First-principles data

BaSiF6 in Fm-3m; GGA-PBEsol; polycrystalline shear modulus in the Voigt-Reuss-Hill approximation 17.25 GPa; modulus of elasticity (Hill average) 46.29 GPa; C$_{11}$ 122.0 GPa; C$_{12}$ 12.22 GPa; C$_{44}$ 5.82 GPa